DFT results

r2SCAN meta-GGA gives Si on C's site next to interstitial F in 4H-SiC (space group P63mc) (on the quasi-cubic site of C, net spin 0 μB at charge +3 and 1 μB at charge +2) (remark: one charge is never the lowest (negative U); such values missed their lab check) a reorganisation energy λ for q = +3, starting at the q = +2 equilibrium geometry of 1.32 eV, a Huang–Rhys factor for lattice relaxation after the charge-state change +2 → +3, evaluated in charge state +3 of 28, an effective phonon frequency ħΩ for charge state +3 in the +3/+2 configuration coordinate diagram of 45 meV and an effective phonon frequency ħΩ for charge state +2 in the +3/+2 configuration coordinate diagram of 36 meV.